Formula, Space group, System, Functional, Remark, Result
zinc-blende GeSi, F-43m, "interstitial Pt, ordered model, neutral, 1e20 defects/cm³", PBEsol (partly with r2SCAN force constants) + T-matrix and Boltzmann transport, "the same calculation in r2SCAN missed its lab check; may not be converged in the phonon mesh; from a small supercell, whose images affect the defect strongly; the real, disordered material conducts heat much less well; rough, as an atom is too loosely held to be harmonic", κph at T = 200 K 34.3 W/mK; κph at T = 400 K 22.1 W/mK; κph at T = 600 K 17.2 W/mK
WOF4 adsorbate on a tetragonal WSi2(112) slab with Si termination and a pre-existing H adlayer of 7.2 atoms nm⁻², -, supercell area of 1.24 nm², r2SCAN+rVV10//rev-vdW-DF2, the same calculation in rev-vdW-DF2 missed its lab check on clean surfaces; it binds differently on the clean surface, ΔE_ads relative to the clean surface (positive = weaker adsorption) 0.04 eV
lead adatom on copper (111), -, -, transition-state theory on PBEsol with r2SCAN+rVV10's prefactor, "the same calculation in r2SCAN+rVV10 missed its lab check on barriers; only a scale, as the barrier is under 3 kT", jump rate per path along the easiest diffusion direction at 25 °C 1.5e+11 s⁻¹; jump rate per path along the easiest diffusion direction at 100 °C 2.1e+11 s⁻¹; jump rate per path along the easiest diffusion direction at 250 °C 3e+11 s⁻¹; jump rate per path along the easiest diffusion direction at 400 °C 3.7e+11 s⁻¹
amorphous In-Ga-Zn oxide (In:Ga:Zn = 2:1:1), -, "Zn atom (bonded to 4 O; 3.30 Å from the defect) at interstitial H (charge +1; as a hydroxyl; nearest metals Zn at 2.6 Å, In at 2.7 Å, In at 3.0 Å, In at 3.0 Å and In at 3.0 Å)", LAK on r2SCAN geometries, such values missed their lab check; a learned potential made the glass; includes a lasting rearrangement of the glass, ⁶⁷Zn C_Q 16.7 MHz
Ti3AlC(001)/m-HfO2(001)/Ti3AlC(001) stack, -, Al atom (bonded to 8 Ti at 2.63 to 2.84 Å and 1 Nb at 2.65 Å; bonded to the added Nb; 0.3 Å into the electrode from the electrode's outer plane) at Nb on Hf's site (2.2 Å into the monoclinic HfO2(001) from the electrode's outer plane) in a stack, PBEsol ΔSCF on r2SCAN geometries, atoms' shifts narrowly missed their lab check; one small model of the interface; the stack's own moments are left out; the frozen core made Al's shifts 12% off in test molecules, Al 2p CLS vs. the average BE in the defect-free electrode interior -0.72 eV; initial-state part of ΔEB(Al 2p) w.r.t. the mean EB of interior electrode sites with the defect absent -0.68 eV; final-state contribution to the Al 2p core-level shift relative to the mean line inside the electrode without the defect -0.04 eV
Ga vacancy near the Al2SiO5/GaN(0001) interface, -, "6.1 Å into the GaN from interface 1 (Ga-face (0001) GaN against Al2SiO5), site bonded to 4 N", HSE06, one site in one model; the defect moves or rebonds away from this site; a broken-symmetry spin state; this method missed its lab check, effective correlation energy U for defect charge q = +1 -0.28 eV
reaction SiHCl3* → SiCl3* + H* on Si-terminated CoSi2(111) precovered with 3.4 (EtCp) per nm², -, supercell area of 1.49 nm², harmonic transition-state theory on optB88-vdW//rev-vdW-DF2, "the same calculation in rev-vdW-DF2 missed its lab check on clean surfaces' barriers; the layer has a lower arrangement that the search missed; the barrier may be too high, as the path starts above the reactants' lowest state; the layer rearranges into a higher form than its reference, and a lower one may exist; the barrier may be too low, as DFT didn't follow the whole path; may be too fast, as any rise to the separated fragments isn't counted", "log10 k_fwd (s⁻¹) at 200 °C -10.6; log10 k_fwd (s⁻¹) at 300 °C -6.6; log10 k_fwd (s⁻¹) at 400 °C -3.8; log10 of the reactive sticking coefficient at 300 °C, neglecting site blocking by the layer -17.9"
TaN, P-62m, "W migration by the vacancy mechanism, on Ta's site, paired with a vacancy of Ta", PBEsol on r2SCAN geometries, not checked against measurements; a lower path may be missing; activation energies built on it missed their lab check, "in-plane migration barrier, (001) plane 4.50 eV; upper bound on the migration barrier for three-dimensional diffusion 5.57 eV; energy of the highest solute–vacancy exchange transition state above the lowest-energy solute–vacancy pair 4.50 eV"
O vacancy capturing one H in amorphous Sn-Zn-O (Sn:Zn = 1:1), -, "EF − E_CBM = 0, vs. ½O2 and ½H2", HISS, "a learned potential made the glass; not checked against measurements; some of its traps are shallow in r2SCAN, and may ionise in a larger cell", "standard deviation of the formation energy over sites, charge state -1 0.56 eV"
monoclinic HfO2, P21/c, "C on O's site next to Ca on Hf's site, charge -1, spin 1/2, on the O site with 3 Hf at a mean 2.08 Å, about C1 symmetry, nucleus: O with 4 Hf at 2.11 to 2.23 Å, 2.69 Å from the atom with the most spin", HSE06, -, ¹⁷O isotropic hyperfine coupling constant -6.00 MHz; anisotropic ¹⁷O hyperfine coupling constant b (A∥ = a + 2b) -1.95 MHz; ¹⁷O CQ -0.90 MHz; quadrupole asymmetry parameter 0.54; atomic spin population (Voronoi partitioning) 0.013 electrons; s contribution to the site's PAW-sphere spin magnetisation 0.001 electrons
reaction of TiBr3F with HF to form TiBr2F2 and HBr in the gas phase, -, -, transition-state theory with Eckart tunneling on r2SCAN-D4//ωB97X-D3(BJ), the same calculation in ωB97M-V missed its lab check on rates, log10 of the high-pressure-limit rate constant (cm³ molecule⁻¹ s⁻¹) at 100 °C -15.5; log10 of the high-pressure-limit rate constant (cm³ molecule⁻¹ s⁻¹) at 200 °C -15.0; log10 of the high-pressure-limit rate constant (cm³ molecule⁻¹ s⁻¹) at 300 °C -14.6; log10 of the high-pressure-limit rate constant (cm³ molecule⁻¹ s⁻¹) at 400 °C -14.3
non-crystalline In–Ga–Zn oxide with [In]:[Ga]:[Zn] = 1:3:2, -, "Ga atom (with a share of the trapped electrons; neighbours O at 1.87, 2.02 and 2.03 Å; nearest metal Zn at 2.43 Å; 2.48 Å from the defect) at interstitial H (charge -1; as a hydroxyl; nearest metals Ga at 2.5 Å, Zn at 2.5 Å, Zn at 2.6 Å, Ga at 2.7 Å and In at 2.9 Å)", LAK ΔSCF on r2SCAN geometries, "not checked against measurements; a learned potential made the glass; metals trap two of the electrons, and in HSE06 such forms are almost never as stable as charge +1; includes a lasting rearrangement of the glass; without the cell's charged background, about 0.2 eV higher per unit of positive charge", "Ga 2p chemical shift in binding energy, referenced to the average of all Ga sites in the defect-free film -0.57 eV"
complex formed between InCl3 and GeH3 prior to the gas-phase abstraction yielding InCl2 and GeH3Cl, -, spin doublet, ωB97X-D3(BJ), -, entropy relative to the separated reactants at 298 K and 1 bar -125.6 J/(mol K); In–Ge bond length (additional bond between the reactants) 2.82 angstrom; MBO(In–Ge) for the additional bond between reactants 1 and 2 0.42; Σq_Hirshfeld (atoms of reactant 1) -0.24 e; net spin population (α − β) on the first reactant moiety 0.38
non-crystalline In–Ga–Zn oxide with [In]:[Ga]:[Zn] = 5:1:6, -, "O atom (bonded to 1 In, 1 Ga and 2 Zn; 3.65 Å from the defect) at interstitial H (charge +1; as a hydroxyl; nearest metals Zn at 2.4 Å, Zn at 2.4 Å, In at 2.6 Å, Ga at 2.7 Å and In at 2.9 Å)", LAK on r2SCAN geometries, such values missed their lab check; a learned potential made the glass, ¹⁷O quadrupolar coupling constant C_Q -2.99 MHz
rock-salt PbSe, "Fm-3m, no. 225", "interstitial Pd atom, chemical potentials referenced to the elemental phases", r2SCAN+rVV10 with HSE06 band edges, a lower state may be missing; not checked against measurements, formation energy (EF = Eg/2) 0.82 eV; stable charge state q at midgap EF 0.00 e
4H-SiC, P63mc, "Si on C's site next to a vacancy of C, in its lowest form at each charge", r2SCAN, not checked against measurements, "relaxation volume (charge state +2, electron reservoir at the VBM) 14.6 Å^3; relaxation volume ΔV_rel of the +2 charge state, Fermi energy at the conduction band edge 15.4 Å^3; dE_f/dε_∥ ((001) biaxial strain, tension positive, charge state +2, EF = E_VBM) -369 meV/%; rate of change of the formation energy with uniaxial-stress tensile strain along [100], q = +2, Fermi energy at the valence band edge, lowest value over orientations -206 meV/%; strain coefficient of the formation energy (tension positive) for uniaxial loading along [100] with free lateral relaxation, most positive over orientations, charge +2, Fermi level at EV -74 meV/%"
ZnF2 bulk, P42/mnm, "etch reaction ZnF2(s) + DME(g) → ZnF2(DME)(g) (DME = 1,2-dimethoxyethane)", rev-vdW-DF2//r2SCAN+rVV10, only r2SCAN+rVV10 has a lab check's verdict, ΔE_overall per atom removed 1.23 eV
Ni, "Fm-3m, no. 225", "interstitial P atom, ferromagnetic, lowest-energy site, P coordinated by 6 Ni, referenced to PH3 with H2 released", PBEsol on rescaled RPBE geometries, not checked against measurements, dissolution energy neglecting zero-point vibrations 1.16 eV; ZPE-corrected solution energy (ZPE from RPBE) 1.01 eV
amorphous Al3O3N, -, "reaction Al-O + HCl → Al-Cl + H-O of one molecule with one Al-O bond, at one 1.72 Å bond picked as typical, with the attacked Al bonded to 3 O and 1 N, and the leaving O to 3 Al at angles of 109° and 144° to the bond, in the product", r2SCAN+rVV10, a learned potential made the glass; other bonds change too; the molecule falls apart with no barrier; the attacked bond doesn't fully break, Al–O distance (attacked atom to leaving atom) 1.80 angstrom; distance from the molecule-derived Cl to the attacked Al site 2.34 angstrom; distance between the Cl of the molecule and the transferred H 3.48 angstrom; distance of the transferred hydrogen atom from the leaving oxygen atom 0.98 angstrom
amorphous indium zinc oxide with an atomic In:Zn ratio of 2:1, -, "O atom (bonded to 1 In and 3 Zn at 1.95 to 2.19 Å), pristine structure from quench run 3", LAK on r2SCAN geometries, such values missed their lab check; a learned potential made the glass, ¹⁷O quadrupolar coupling constant C_Q -0.80 MHz
dissociation of adsorbed NiCl2 into adsorbed NiCl and Cl on C2H5-precovered Al/Ni-terminated NiAl(110) (5.3 C2H5/nm²), -, supercell area of 0.94 nm², RPBE//rev-vdW-DF2, this method puts whole depositions too far uphill; the layer rearranges into a lower form than its reference; an adsorbed state may be short-lived; the layer has a lower arrangement that the search missed, reaction energy at infinite separation of the adsorbed species -1.09 eV
reaction of WO(OH)3F with H2O to form WO(OH)4 and HF in the gas phase, -, -, r2SCAN-D4//ωB97X-D3(BJ), the same calculation in ωB97M-V missed its lab check on activation energies; the saddle lies below the separated products, H(TS) − H(separated reactants) at 298 K on the singlet (S = 0) surface 0.8 kJ mol⁻¹
w-AlN with 6.25% O on the anion sublattice and 2.08% compensating vacancies on the cation sublattice, -, "(0001) film at -1% biaxial strain, Al47N45O3 cell, uniform polarization reversal through the layered hexagonal structure", HSE06 on r2SCAN+rVV10 geometries, not checked against measurements, polarisation switching barrier 479.5 meV per formula unit
reaction MoH2Cp2* → MoHCp2* + H* on Si-terminated tetragonal MoSi2(112) precovered with 7.3 H per nm², -, supercell area of 1.65 nm², rev-vdW-DF2, this method missed its lab check on clean surfaces' barriers; the surface itself rearranges, reaction barrier measured from the adsorbed reactant 0.63 eV